Calculated properties

SeI2 (selenium(II) iodide) (P42/mnm, no. 136) / MACE-MPA-0+D3(BJ) (machine-learned potential) / c44: 0.69 GPa / ν_VRH: 0.337
WMoS2Se2 (P-6m2, no. 187) / PET-OMat-S+D3(BJ) (machine-learned potential) / c44: 17.00 GPa